Simulation summary

Ca2PtGe3 (Fmmm) by r²SCAN → theoretical band gap with spin-orbit coupling 0.00 eV
Sc4Co3Ga (P4/mmm) by r²SCAN → colour CIELAB (L*) 72, colour CIELAB (a*) -2, colour CIELAB (b*) -3, colour CIELAB (C*) 3